First-principles data

Q: What does r2SCAN+rVV10 give for a-Zr0.67Y0.26Si0.07O1.01N0.57 (remark: a learned potential made the glass)?
A: The harmonic heat capacity (100 K) is 0.177 J/(g K), the harmonic heat capacity (150 K) is 0.273 J/(g K), the harmonic heat capacity (200 K) is 0.347 J/(g K), the harmonic heat capacity (250 K) is 0.402 J/(g K), the harmonic heat capacity (300 K) is 0.441 J/(g K) and the harmonic heat capacity (400 K) is 0.492 J/(g K).